Computed values

Crystal, System, Functional, Remark, ¹⁷O NMR quadrupolar coupling parameter C_Q [MHz], Asymmetry ηQ of the quadrupole coupling tensor
low-density amorphous InGaZnO4 (5.24 g/cm³), "O atom (bonded to 1 In and 3 Zn; 2.84 Å from the defect) at an O vacancy (charge 0; the missing O was bonded to 1 Ga and 2 Zn; nearest metals Ga at 1.4 Å, Zn at 1.6 Å, Zn at 2.4 Å, Zn at 3.2 Å and In at 3.5 Å)", r2SCAN, such values missed their lab check; a learned potential made the glass, -2.30, 0.64